First-principles data

Be3MgS3Se (P3m1) by DFT-PBEsol → CBM effective mass 0.52 m0
Cu2HgSiSe4 (#121) by DFT-HSE06 → CBM effective mass 0.11 m0
RbAuH2I4 (#23) by vdW-DF3-opt2 → CBM effective mass 0.34 m0
Mg6S5 (#12) by N12 → CBM effective mass 0.30 m0